According to harmonic transition-state theory on r²SCAN+rVV10//rev-vdW-DF2, the reaction Pt(CH3)3(Cp)* → Pt(CH2)(CH3)2(Cp)* + H* on Si-terminated PtSi(011) (axes b < a < c) precovered with 5.7 I per nm² (1.58 nm² cell) (remark: the same calculation in rev-vdW-DF2 missed its lab check on clean surfaces' barriers; the surface itself rearranges; may be too fast, as any rise to the separated fragments isn't counted) has a log10(k1/s⁻¹), forward step, T = 200 °C of -13.8, a log10(k1/s⁻¹), forward step, T = 300 °C of -9.4 and a log10(k1/s⁻¹), forward step, T = 400 °C of -6.3.